Computed values

DFT (r2SCAN) predicts that H interstitial in amorphous InGaZnO4 (N = 168 atoms, sample 3, EF − E_CBM = 0, with respect to ½H2) (remark: a learned potential made the glass; not checked against measurements) has a lowest defect formation energy over all sites, charge state +1 of -1.41 eV and an energy of formation at the most favourable site (charge -1, only the hydride included at -1) of 0.63 eV. hybrid DFT (HSE06) predicts that a trivalent germanium defect (bonded to two Ge and one O) capped with H near the (001) Ge/SiO2 interface (Ge side of interface 1, d = 0.6 Å) (remark: one site in one model; a lower structure may be missing; not checked against measurements) has a binding energy (positive = bound) relative to interstitial H located 7.0 Å into the Ge, with the Fermi level at the Ge valence band maximum of 1.97 eV, a binding energy EB (reference: H interstitial 7.0 Å into the Ge, EF = (EC + EV)/2 in Ge, positive means bound) of 2.14 eV and an energy gained on trapping H from an interstitial site 7.0 Å deep in the Ge with EF at the bottom of the Ge conduction band of 1.51 eV. PBE0-D3(BJ)//ωB97X-D3(BJ) gives gaseous ZnMe(OEt) (name: ethoxo(methyl)zinc) (remark: not checked against measurements; the ion is at best metastable) an electron affinity (adiabatic) of -0.09 eV and an anion VDE of 0.78 eV. HSE06+D3(BJ) gives an S vacancy near the interface of amorphous HfO2 on one-layer MoS2 (1.5 Å into monolayer MoS2 from interface 2, site bonded to 3 Mo) (remark: one site in one model; this method missed its lab check) a defect level (+1/0) above the valence band edge of monolayer MoS2 of 0.18 eV, a transition level below conduction band of monolayer MoS2 (+1/0) of 1.94 eV, a defect level (+1/0) above EV of a-HfO2 of 1.10 eV and an EC − Et (+1/0, a-HfO2) of 4.46 eV. harmonic transition-state theory on rev-vdW-DF2 gives the surface reaction Ta(NH)I* → TaI* + NH* on the N termination of ε-phase TaN(10-11) (remark: this method missed its lab check on barriers; the saddle has no imaginary mode on a rigid slab) a lg(k_fwd/s⁻¹) at 200 °C of 4.1, a lg(k_fwd/s⁻¹) at 300 °C of 5.6, a lg(k_fwd/s⁻¹) at 400 °C of 6.6 and a log10 of the site-normalized backward rate constant in s⁻¹ at unit coverages, 300 °C of 8.0. r²SCAN on HSE06 geometries gives the point defect Nb_i in silicon (charge +1, spin 1, about C3v symmetry, nucleus: Si with 4 Si at 2.35 to 2.36 Å, 4.52 Å from the atom with the most spin, mean of 3 alike) (remark: sensitive to the k-mesh; the isotropic part lacks core polarization) a ²⁹Si isotropic hyperfine coupling constant of 4.15 MHz and a ²⁹Si anisotropic hyperfine parameter b (with A∥ = a + 2b) of 0.29 MHz. LAK on r²SCAN geometries gives an O atom (bonded to 2 In and 1 Ga; to 3 In and 1 Zn without the defect; 1.88 Å from the defect) at interstitial H (charge -1; as a hydroxyl; nearest metals In at 2.5 Å, In at 2.6 Å, In at 2.6 Å, In at 2.7 Å and Zn at 3.4 Å) in amorphous mixed oxide of indium, gallium and zinc in the atomic proportions 5:1:3 (remark: such values missed their lab check; a learned potential made the glass; it may ionize in a larger cell; metals trap two of the electrons, and in HSE06 such forms are almost never as stable as charge +1; includes a lasting rearrangement of the glass) a ¹⁷O NMR quadrupolar coupling parameter C_Q of 4.44 MHz. r²SCAN on r²SCAN+rVV10 geometries predicts that the reaction Si-O + H2O → Si-OH + H-O of one molecule with one Si-O bond in vitreous Si4O5N2 (for one representative 1.61 Å Si–O bond, attacked Si coordinated by 3 O and 1 N, leaving O by 2 Si, Si–O–Si angle 149°) (remark: the same calculation in r2SCAN+rVV10 missed its lab check on reaction energies; a learned potential made the glass; other bonds change too) has an energy of the product minus that of the free molecule plus the empty glass of 1.29 eV.